{"compound": "rhombohedral LuAuTe₂", "space_group": "R3̄m, #166", "method": "r2SCAN", "formation enthalpy [eV per atom]": -0.90}
{"compound": "tetragonal Zr₂NiAs₄", "space_group": "P4̄m2, #115", "method": "HSE06", "formation enthalpy [eV per atom]": -0.93}
{"compound": "rhombohedral LuOsH₆", "space_group": "R3̄m, #166", "method": "LDA", "formation enthalpy [eV per atom]": -0.27}
{"compound": "cubic MgHe₂TiF₆", "space_group": "Fm3̄m, #225", "method": "SevenNet-l3i5 (machine-learned potential)", "formation enthalpy [eV per atom]": -2.79}
{"compound": "monoclinic AlGa₃GeSb₂Te", "space_group": "Cm, #8", "method": "r²SCAN+D3(BJ)", "formation enthalpy [eV per atom]": -0.22}
{"compound": "triclinic PbGeCl₂I₂", "space_group": "P1̄, #2", "method": "LDA", "remark": "doubtful: it includes the strain energy of another functional's geometry", "formation enthalpy [eV per atom]": -0.92}
{"compound": "trigonal Ti₃C₂", "space_group": "P3̄m1, #164", "method": "LDA", "formation enthalpy [eV per atom]": -0.80}
{"compound": "TaSn3S4Se4", "space_group": "P3m1", "method": "SCAN+rVV10", "formation enthalpy [eV per atom]": -0.53}
{"compound": "trigonal disodium hexafluorotitanate", "space_group": "P3̄1m, #162", "method": "RPA@r²SCAN", "formation enthalpy [eV per atom]": -3.32}
{"compound": "AgAlSnTe2S2", "space_group": "C2", "method": "LDA", "remark": "doubtful: it includes the strain energy of another functional's geometry", "formation enthalpy [eV per atom]": -0.39}
{"compound": "Ga5P2As2Sb", "space_group": "R3m", "method": "vdW-DF3-opt1", "remark": "doubtful: it includes the strain energy of another functional's geometry", "formation enthalpy [eV per atom]": -0.27}
{"compound": "tetragonal Zn₅InGe", "space_group": "P4/mmm, #123", "method": "r2SCAN", "formation enthalpy [eV per atom]": 0.15}